low-density amorphous InGaZnO4 (5.24 g/cm³), O atom (bonded to 1 Ga and 2 Zn at 1.77 to 1.95 Å), defect-free quenched configuration #7 / LAK on r2SCAN geometries (remark: such values missed their lab check; a learned potential made the glass) / ¹⁷O C_Q 4.20 MHz